We ran PBEsol on r²SCAN geometries on the recoil ejection of HfCl from the surface of monoclinic HfO2(-111) after chlorination, with terminal and bridging Cl densities of 2.3 and 6.9 per nm² (outward-normal kick to the whole HfCl group, 5 Hf-O and 1 Hf-Cl bonds to the surface, Hf 2.30 Å below the highest atom, 1.31 nm² cell, 0 K) (remark: not checked against measurements) and found that its rigid separation energy of neutral HfCl from the surface (no atoms relaxed) is 19.04 eV.